Calculated properties

Formula & Space group & System & Functional & Result \\
\hline
delta-SnAu & P6$_{3}$/mmc & Cu-for-Au substitution, dopant: Cu, 12.5% & DFT (LDA) & mean density of states in a window of roughly ±0.4 eV centred on E$_{F}$ 0.354 states/eV per atom \\
ZrTiCN & R3m & - & rev-vdW-DF2 & mean density of states in a window of roughly ±0.4 eV centred on E$_{F}$ 0.335 states/eV per atom \\
SnCdPbTe$_{3}$ & P3m1 & neutral Sn-on-Te antisite (next to 3 Pb and 3 Sn), supercell size: 24 atoms & DFT-PBEsol & mean density of states in a window of roughly ±0.4 eV centred on E$_{F}$ 0.331 states/eV per atom \\
NbSnS4 & P2/m & neutral S interstitial, 24-atom cell & r²SCAN+D3(BJ)-ATM & mean density of states in a window of roughly ±0.4 eV centred on E$_{F}$ 0.302 states/eV per atom \\
NiPdGeSi & Pmn2$_{1}$ & Ga-for-Ge substitution, substitution level 1/8 & DFT-PBEsol & mean density of states in a window of roughly ±0.4 eV centred on E$_{F}$ 0.284 states/eV per atom \\
Ti$_{2}$CN & R$\bar{3}$m & O-for-N substitution, dopant: O, 25% & DFT (LDA) & mean density of states in a window of roughly ±0.4 eV centred on E$_{F}$ 0.346 states/eV per atom \\
AlCuNiMo & Pmmm & Ga-for-Al substitution, dopant: Ga, 12.5% & DFT-PBEsol & mean density of states in a window of roughly ±0.4 eV centred on E$_{F}$ 0.959 states/eV per atom \\
SnGe$_{4}$Si & P3m1 & In-for-Sn substitution, substitution level 1/4 & DFT-PBEsol & mean density of states in a window of roughly ±0.4 eV centred on E$_{F}$ 0.108 states/eV per atom \\
full-Heusler Co$_{2}$FeGe & - & neutral Co-on-Ge antisite, supercell size: 32 atoms & SCAN & mean density of states in a window of roughly ±0.4 eV centred on E$_{F}$ 0.268 states/eV per atom; spin polarisation of the electronic states near the Fermi level 20.38 %; total spin moment m$_{s}$ of the cell 49 μB; maximum spin magnetic moment on a single atom 3.051 μB \\
ZrTi3N4 & Pm-3m & neutral Zr-on-Ti antisite, 32-atom cell & AM05 & mean density of states in a window of roughly ±0.4 eV centred on E$_{F}$ 0.389 states/eV per atom \\
ReMoS$_{2}$Te$_{2}$ & Imm2 & - & DFT-PBE & mean density of states in a window of roughly ±0.4 eV centred on E$_{F}$ 0.397 states/eV per atom \\
Au$_{2}$In$_{3}$CuNi$_{6}$ & Pmm2 & - & DFT-PBEsol & mean density of states in a window of roughly ±0.4 eV centred on E$_{F}$ 0.681 states/eV per atom \\